DFT results

- BaPt3 [C2/m, no. 12], Ca-on-Ba substitution (20-fold site), on 1 of 9 sublattice sites: PBEsol average DOS within approximately ±0.4 eV of the Fermi level 0.573 states/eV per atom
- Ca2ScOsO6 [P21/c], (010) surface, 11.2 Å film: HISS (remark: not the ground state) max. atomic spin moment m_s 1.732 μ_B